a single Ta adatom at a B step (with a triangular microfacet) of Pt(111)
functional: PBEsol
remark: the adatom is metastable, as it's lower once it enters or rearranges the surface
step-foot site energy referenced to the terrace: -1.414 eV

a single Re adatom at a B step (with a triangular microfacet) of Re(0001)
functional: PBEsol
step-foot site energy referenced to the terrace: -0.873 eV

a single Pd adatom at a B step (with a triangular microfacet) of Ir(111)
functional: PBEsol
step-foot site energy referenced to the terrace: -0.784 eV

isolated Ir adatom at a close-packed step edge of Au(100)
functional: RPBE
remark: the adatom is metastable, as it's lower once it enters or rearranges the surface; functionals disagree on its spin
step-foot site energy referenced to the terrace: -0.160 eV

lone Hf adatom at a square-microfaceted A step on Os(0001)
functional: r2SCAN+rVV10
step-foot site energy referenced to the terrace: -1.552 eV

one Sb adatom at the triangular-microfaceted B step of the Ag(111) surface
functional: r2SCAN+rVV10
step-foot site energy referenced to the terrace: -0.637 eV

one Pd adatom at the triangular-microfaceted B step of the Rh(111) surface
functional: r2SCAN+rVV10
remark: the slab's magnetism may be an artefact
step-foot site energy referenced to the terrace: -0.789 eV

lone Pt adatom at a square-microfaceted A step on Cu(111)
functional: PBEsol
remark: the adatom is metastable, as it's lower once it enters or rearranges the surface
step-foot site energy referenced to the terrace: -1.098 eV